We ran PET-OMat-S (machine-learned potential) on Al4PN3 in P-43m and found that its Vickers hardness (empirical model) is 12.40 GPa, its polycrystalline P-wave velocity is 9.509 km s⁻¹, its transverse wave speed cT in a polycrystalline solid is 5.302 km s⁻¹ and its θD from the mean sound velocity is 750.3 K. When CrNbTe4 in Cmmm is calculated with PBEsol, the V/N is 26.7 Å³ per atom. We ran PBEsol on ScInGa2O6 in R3 (-1.2% uniaxial strain along [1-100]) and found that its ΔE vs. the undeformed cell is 1.151 meV/atom and its uniaxial stress (+ tensile, − compressive) is -2.645 GPa. We ran PBEsol on CuPt-ordered InAlP2 and found that its V/N is 22.8 Å³ per atom. We ran PBE+D3 on monoclinic NaInCl4 in C2/m and found that its V/N is 26.0 Å³ per atom. When rhombohedral ZnSnN2 in R-3m is calculated with PET-OMAD-S+D3(BJ) (machine-learned potential), the lowest optical phonon frequency at Γ (imaginary shown as negative) is 111.4 cm-1. When hexagonal HgCdSe2 in P6_3mc is calculated with SevenNet-l3i5+D3(BJ) (machine-learned potential), the elastic constant C44 is 9.31 GPa, the ν_VRH is 0.394, the polycrystalline P-wave velocity is 3.071 km s⁻¹, the transverse wave speed cT in a polycrystalline solid is 1.286 km s⁻¹ and the θD from the mean sound velocity is 140.6 K. Measurements on ScYO3 (perovskite, Pnma) find a density of 4.931 g/cm³ (from unit-cell volume). We ran PBEsol on ScYO3 in R-3c and found that its density is 4.374 g cm⁻³, its average nearest-neighbour interatomic distance is 2.015 Å and its a-axis lattice constant is 5.699 Å.